First-principles data

According to TASK on r²SCAN geometries, GaP:Sn (F-43m, [Sn] = 1.5×10²¹ cm⁻³, 6.25% of the Ga sublattice) (periodic array of neutral dopants, at the undoped r2SCAN lattice, no spin-orbit coupling) (remark: the same calculation in HSE06 missed its lab check; the sampled k-points may miss some valleys) has a Fermi level above the valence band edge of 2.514 eV.
At the PBEsol on r²SCAN geometries level, Pt_i in NiSi2 (Fm-3m, #225) (remark: not checked against measurements; it pushes an atom of Ni off its site) shows a solution energy (against bulk Pt) of 0.78 eV.
At the r²SCAN on HSE06 geometries level, Y_Ge in quartz-type GeO2 (charge 0, spin 1/2, about C1 symmetry, nucleus: O with 1 Ge at 1.70 Å and 1 Y at 2.08 Å, 2.87 Å from the atom with the most spin) (remark: a lower, rearranged state exists) shows a quadrupole coupling eQVzz/h of ¹⁷O of -5.35 MHz and a net spin on the atom (in its Voronoi cell) of 0.090 electrons.
At the RPBE on rescaled r²SCAN geometries level, a free-standing 0.67 nm thick (0001) film of Re (P63/mmc) (3 atomic layers, 300 K, current along [1-100]) (remark: not checked against measurements) shows a ballistic conductance per width (Fermi level shifted by -0.2 eV) of 13.9 G₀/nm, a ballistic conductance per width (Fermi level shifted by -0.1 eV) of 15.0 G₀/nm, a ballistic conductance per width (Fermi level shifted by +0.1 eV) of 14.3 G₀/nm and a ballistic conductance per width (Fermi level shifted by +0.2 eV) of 13.0 G₀/nm.
According to LAK on r²SCAN geometries, an In atom (neighbours O at 2.12, 2.13, 2.20, 2.29, 2.31 and 2.46 Å; nearest metal Ga at 3.15 Å; 2.14 Å from the defect) at an O vacancy (charge +1; the missing O was bonded to 2 In and 1 Ga; nearest metals Ga at 1.8 Å, In at 2.1 Å, In at 2.3 Å, In at 3.2 Å and Ga at 3.3 Å) in amorphous In-Ga-O with In:Ga = 2:1 (remark: not checked against measurements; a learned potential made the glass; the structure isn't a minimum in HSE06; it may ionize in a larger cell; the isotropic part lacks core polarization; this form is never the stable one in HSE06) has an isotropic ¹¹⁵In hyperfine coupling of 637 MHz, a principal ¹¹⁵In hyperfine value (smallest in size) of 617 MHz, a principal ¹¹⁵In hyperfine value (middle in size) of 617 MHz and a principal ¹¹⁵In hyperfine value (largest in size) of 678 MHz.
At the PBEsol on HSE06 geometries level, Tc on Ga's site in InGaZnO4 (P2/m) (Ga and Zn ordered in rows, charge +1, spin 3/2, about Cs symmetry, nucleus: O with 1 Ga at 1.87 Å, 1 Tc at 1.96 Å and 1 Zn at 2.05 Å, 1.96 Å from the atom with the most spin, mean of 2 alike) shows an isotropic ¹⁷O hyperfine coupling a of -16.3 MHz, an axial ¹⁷O hyperfine coupling b (A∥ = a + 2b) of 3.84 MHz, a quadrupole coupling eQVzz/h of ¹⁷O of 4.78 MHz and a net spin on the atom (in its Voronoi cell) of 0.146 electrons.
At the RPBE level, Ru diffusion along the Σ5 (001) twist grain boundary in fcc Ir (remark: the same calculation in r2SCAN missed its lab check) shows a migration barrier of the pair of substitutional Ru and a vacancy on Ir sites (along [310]) of 1.45 eV, a migration barrier of the pair of substitutional Ru and a vacancy on Ir sites (along [-130]) of 1.48 eV, a migration barrier of the Ru interstitial or interstitialcy (along [310]) of 0.94 eV and a migration barrier of the Ru interstitial or interstitialcy (along [-130]) of 0.94 eV.
According to RPBE on r²SCAN geometries, Zr_Al in NbAl3 (I4/mmm, #139) (the lowest of the inequivalent sites) (remark: not checked against measurements) has a solution energy (against bulk Zr and bulk Al) of 0.86 eV.
According to PBEsol, the band of the bend of OH bonded to two Hf (the 3rd highest in wavenumber of 6 such; one mode per cell) at the reacting site before the step O-H* + O-HfCl3* → (O)2HfCl2* + HCl (earlier: HfCl4 binds at O-H and loses Cl as HCl) on HfO2 (amorphous, surface OH: 6.7 nm⁻²) (1.2 nm² cell) (remark: such values missed their lab check in r2SCAN+rVV10; one small patch, and a learned potential made the glass) has a harmonic wavenumber of 868 cm-1.
According to r2SCAN, Pt diffusion along the Σ5 (310)[001] symmetric tilt grain boundary in fcc Rh (remark: this method missed its lab check; may depend on the cell's width) has a migration barrier of the Pt interstitial or interstitialcy (along [001]) of 0.53 eV.
At the r²SCAN+rVV10//rev-vdW-DF2 level, the reaction MoF6* → MoF5* + F* on Si-terminated tetragonal MoSi2(112) precovered with 14.5 F per nm² (1.24 nm² cell) (remark: the same calculation in rev-vdW-DF2 missed its lab check on clean surfaces' barriers; the layer has a lower arrangement that the search missed; the surface itself rearranges; counts from the reactant's rearranged layer; the top may be too high, as its layer is in a higher form than the reactant's; may include a further rebuilding of the surface; no saddle was found on the path; it binds differently on the clean surface; the clean surface's value is doubtful; the top lies below the separated reactants or products) shows an energy of the proposed path's top less that on the clean surface, both relative to the gas of 1.58 eV.
At the HSE06 level, the (H_i–In_Zn) defect complex in zincite (ZnO) (net spin 1 μB at charge +1 and 0 μB at charge 0, in a metastable form at charge +1) (remark: one charge is never the lowest (negative U); the pair isn't bound at some charges; such barriers missed their lab check, and real ones can be far lower) shows a Marcus capture barrier (electron capture at charge +1) of 0.03 eV, a classical capture barrier from the configuration-coordinate curves (hole capture at charge 0) of 0.08 eV and a Marcus capture barrier (hole capture at charge 0) of 0.02 eV.